| Crystal | Symmetry | Functional | Result | lab value |
|---|---|---|---|---|
| CsICl6 | R-3m, rhombohedral | TASK | onset of strong absorption (10 per μm) 3.078 eV; reflectance at 589 nm 13.12 %; refractive index at 589 nm 2.136; extinction coefficient at 589 nm 0.000; refractive index at 193 nm 0.001; extinction coefficient at 193 nm 1.182 | - |
| Mg2NH | Fd-3m, cubic | mBJ | onset of strong absorption (10 per μm) 4.143 eV; reflectance at 589 nm 12.58 %; refractive index at 589 nm 2.099; extinction coefficient at 589 nm 0.004; refractive index at 193 nm 2.111; extinction coefficient at 193 nm 1.136 | - |
| BeHg2PbS4 | P-42m | r2SCAN | onset of strong absorption (10 per μm) 1.800 eV; reflectance at 589 nm 26.31 %; refractive index at 589 nm 3.045; extinction coefficient at 589 nm 0.409; refractive index at 193 nm 2.028; extinction coefficient at 193 nm 1.554 | - |
| Ba4Sr4Cu3AgSb4 | P-43m, cubic | PBEsol | onset of strong absorption (10 per μm) 0.533 eV; reflectance at 589 nm 47.38 %; refractive index at 589 nm 3.540; extinction coefficient at 589 nm 2.510; refractive index at 193 nm 0.813; extinction coefficient at 193 nm 1.594 | - |
| Ag2HgSiSe2Te2 | Aem2, orthorhombic | r2SCAN | onset of strong absorption (10 per μm) 1.711 eV; reflectance at 589 nm 34.47 %; extinction coefficient at 589 nm 1.244; refractive index at 193 nm 1.745; extinction coefficient at 193 nm 1.827 | - |
| VGe3O8 | Immm | PBEsol | onset of strong absorption (10 per μm) 2.517 eV; reflectance at 589 nm 21.74 %; refractive index at 589 nm 2.746; extinction coefficient at 589 nm 0.043; refractive index at 193 nm 2.312; extinction coefficient at 193 nm 1.018 | - |
| CuAg3TiTe4 | I222, orthorhombic | PBEsol | onset of strong absorption (10 per μm) 1.437 eV; reflectance at 589 nm 43.23 %; refractive index at 589 nm 3.330; extinction coefficient at 589 nm 2.171; refractive index at 193 nm 1.746; extinction coefficient at 193 nm 2.055 | - |
| La3LuW6O24 | P1, triclinic | HSE06 | onset of strong absorption (10 per μm) 5.512 eV; reflectance at 589 nm 11.71 %; refractive index at 589 nm 2.040; extinction coefficient at 589 nm 0.000; refractive index at 193 nm 2.724; extinction coefficient at 193 nm 0.923 | - |
| Sc2SiGeO7 | Imma, orthorhombic | r2SCAN0 | onset of strong absorption (10 per μm) 7.426 eV; reflectance at 589 nm 9.621 %; refractive index at 589 nm 1.899; extinction coefficient at 589 nm 0.000; refractive index at 193 nm 2.227; extinction coefficient at 193 nm 0.000 | - |
| Zn4STe3 | Cm | evGW@r2SCAN | onset of strong absorption (10 per μm) 3.757 eV; reflectance at 589 nm 23.27 %; refractive index at 589 nm 2.864; extinction coefficient at 589 nm 0.027; refractive index at 193 nm 2.629; extinction coefficient at 193 nm 3.007 | - |
| β-cristobalite-type GeO2 | I-42d, tetragonal | mBJ | onset of strong absorption (10 per μm) 7.342 eV; reflectance at 589 nm 3.465 %; refractive index at 589 nm 1.457; extinction coefficient at 589 nm 0.000; refractive index at 193 nm 1.623; extinction coefficient at 193 nm 0.000 | GeO2 (quartz, P3121): refractive index 1.735 |
| Li10CuAgO8 | C2/m | HSE06 | onset of strong absorption (10 per μm) 3.293 eV; reflectance at 589 nm 11.52 %; refractive index at 589 nm 2.027; extinction coefficient at 589 nm 0.000; refractive index at 193 nm 1.309; extinction coefficient at 193 nm 0.572 | - |